Ho₂CF₂ (P3̄m1, no. 164) by HSE06+D3 => density 9.03 g/cm³, energy above competing phases -97 meV/atom
Sr₃WO₆ (P2₁/c, no. 14) by r2SCAN => volume 14.8 Å³/atom
Ti₃Sn₇O₂₀ (Amm2, no. 38) by r2SCAN => energy of formation -2.29 eV/atom
ZnHfN₂ (P3m1, no. 156) by HSE06 => computed least direct gap 3.78 eV, computed band gap with spin-orbit coupling 3.31 eV